RPA+rSE@PBEsol//r2SCAN+rVV10 gives H2S adsorbed on OH-terminated 4H-SiC(0001), with one OH on each top Si atom (associative (non-dissociative) adsorption at 1.02 nm⁻²) (remark: not checked against measurements; an idealized termination) an energy of adsorption, negative when adsorption is favorable of -0.20 eV.
HSE06-D3(BJ)//r2SCAN+rVV10 predicts that the reaction O-AlMe(OiPr)* + H2O → O-Al(OH)(OiPr)* + CH4 (co-reactant's ligand exchange; following O-H* + AlMe2(OiPr) → O-AlMe(OiPr)* + CH4; the grafted Al is bonded to two O of the surface) on amorphous InGaZnO4 with 6.9 OH per nm² (1.16 nm² cell) (remark: not checked against measurements; one patch of a glass that a learned potential made) has an adsorption energy before reaction, E(adsorbed) − E(separated) of -0.85 eV, a reaction energy ΔE, separated reactants → separated products of -1.33 eV, a ΔE_rxn from the separated reactants to the adsorbed products, prior to desorption of -1.50 eV and an E_des (product) of 0.16 eV.
PBE0-D3(BJ)//ωB97X-D3(BJ) gives the gas-phase reaction SiCl(CH3)3 + Si(OH)(OSiH3)3 → Si(OH)(CH3)3 + SiCl(OSiH3)3 (second reactant: a molecular model of a lone silanol; surface modeled: silica) (remark: not checked against measurements; a lower saddle may exist) an activation enthalpy at 298 K relative to the separated reactants on the singlet surface of 94.2 kJ/mol.
harmonic transition-state theory on rev-vdW-DF2 gives the reaction AlFI2* → AlI2* + F* on Al/Ir-terminated IrAl(110) (remark: this method missed its lab check on barriers; further bonds break past the saddle) a log10 of the forward rate coefficient in s⁻¹ at 200 °C of -3.5, a log10 of the forward rate coefficient in s⁻¹ at 300 °C of -0.7, a log10 of the forward rate coefficient in s⁻¹ at 400 °C of 1.2, a log10 kb (s⁻¹ per site, unit coverages) at 300 °C of 11.0 and a common logarithm of the reaction probability per molecule striking the surface from the gas at 300 °C of 0.0.
collision-limit rate theory on CCSD(T)//ωB97X-D3(BJ) predicts that the gas-phase protolysis CoCl2 + N2H4 → Co(NH2NH)Cl + HCl (remark: the same calculation in ωB97M-V missed its lab check on rates; no saddle was found, and the real rate may be far lower; the pair may be trapped as a complex) has an upper bound on log10 k_HPL at 100 °C (k in cm³/molecule/s) of -17.6, an upper bound on log10 k_HPL at 200 °C (k in cm³/molecule/s) of -15.6, an upper bound on log10 k_HPL at 300 °C (k in cm³/molecule/s) of -14.4 and an upper bound on log10 k_HPL at 400 °C (k in cm³/molecule/s) of -13.5.
r2SCAN ΔSCF predicts that a Ga atom (neighbours O at 1.83, 1.87 and 1.94 Å; H at 1.56 Å; nearest metal Zn at 2.85 Å; 1.56 Å from the defect) at an O vacancy holding two H (charge 0; as two H on metals; the missing O was bonded to 3 Ga; nearest metals Ga at 1.6 Å, Ga at 2.2 Å, Ga at 3.1 Å, Zn at 3.2 Å and Ga at 3.3 Å) in non-crystalline Ga-Zn oxide of metal composition Ga:Zn = 2:1 (remark: not checked against measurements; a learned potential made the glass) has a Ga 2p binding energy relative to the average for gallium in the defect-free film of 0.11 eV.
HSE gives B in an interstitial position in zinc-blende gallium arsenide in #216 (ground-state configuration along the migration path) (remark: a rival form or path lies close; the same calculation in r2SCAN missed its lab check) a lowest principal elastic dipole moment at charge -1 and EF = Ev (positive sign: defect expands the lattice) of -1.5 eV, a middle of the three eigenvalues of the elastic dipole P, charge state q = -1, Fermi level pinned at the VBM, P > 0 for expansion of 3.1 eV and a most positive principal value of the elastic dipole tensor for charge state -1, Fermi level pinned at the VBM (positive for an expansive defect) of 15.3 eV.
rev-vdW-DF2 predicts that the reaction H2* → 2 H* on Si-terminated C49-TiSi2(021) (axes a < c < b) (remark: this method missed its lab check; DFT didn't follow the whole path) has a barrier height from the adsorbed reactant to the transition state of 0.18 eV and an ETS − E(gas-phase reactant) of 0.13 eV.